compound  symmetry  case  theory  remark  result
monoclinic Ba₂GeP₂  No. 14  -  r2SCAN  -  calculated band-gap energy 0.69 eV
rhombohedral InGa₂BP₄  No. 160  Zn_Ga (site 2 of 2), 1/8 substitution  r2SCAN  -  cell length a 3.759 Å; lattice parameter c 37.78 Å; mean dopant-site bond length (CN = 4) 2.305 Å; relative variation of the volume per atom -0.574 %
monoclinic MgCdSSe  No. 6  -  HSE06  -  volume 25.8 Å³ per atom
Sc4Pd2Ag  R-3m  -  r²SCAN+rVV10  -  volume 20.0 Å³ per atom
La3Cu  Pnma  Co substituting for Cu, 12.5% Co  HSE06  -  DOS within ~0.4 eV of EF 0.974 states/eV per atom
Mg3Zn3S5Se  Cm  (010) surface, 17.7 Å film  HSE12  -  IP 6.96 eV
tetragonal Sc₂ZrZn  No. 123  neutral Zr_Zn, 32-atom supercell, elemental reference states  r²SCAN+SOC  doubtful: it includes the strain energy of another functional's geometry  E_form 2.45 eV
orthorhombic Mg₂AgInS₄  No. 42  -  r2SCAN  -  photon energy at which the absorption coefficient reaches 10 μm⁻¹ 3.347 eV; reflectance R at λ = 589 nm 17.54 %; n(589 nm) 2.441; absorption index k at 589 nm 0.002; n(193 nm) 2.639; absorption index k at 193 nm 1.385
monoclinic dibarium titanate  -  Bi_Ba (8-fold site), 1/8 substitution  r2SCAN  -  total spin magnetic moment of the cell 1 μ_B; largest atomic spin magnetic moment 0.187 μ_B
CrPdP  -  (101̄0)-cut slab, around 11 Å in thickness  rev-vdW-DF2  -  workfunction 4.53 eV
tetragonal AuHf  No. 129  (001) surface plane, 6.3-Å-thick slab  rMS-RPBEl  -  workfunction 4.10 eV
hexagonal AuCu₆Ga  No. 187  neutral V_Cu (site 2 of 2), periodic cell with 24 atoms  r2SCAN  -  average outward displacement of the defect's nearest neighbors -0.023 Å; maximum host-atom displacement 0.079 Å
rhombohedral Ga₆Al₂NP₇  No. 160  Te_P (site 3 of 7), 1/21 substitution  HSE06  -  calculated energy gap between occupied and unoccupied states 0.000 eV
hexagonal CaPt₃PdB  No. 191  Cu_Pd, 1/6 substitution  r2SCAN  -  energy of substitution 0.12 eV
rhombohedral Au₅In₅Sn₂Bi₃  No. 160  Pt_Au (next to 3 Bi, 2 In and 3 Sn), x_Pt = 20%  r2SCAN  -  cell length a 4.649 Å; lattice parameter c 60.74 Å; mean dopant-site bond length (CN = 8) 2.876 Å; relative variation of the volume per atom -1.963 %
TaSn  -  (001)-cut slab, roughly 11 Å in thickness, outermost Sn sites occupied by Ge  PBEsol  -  avg. NN distance rNN 2.728 Å; thickness d from the bottommost to the topmost atom 8.819 Å; first-neighbor distance from a substitutional site to the film's host atoms 2.627 Å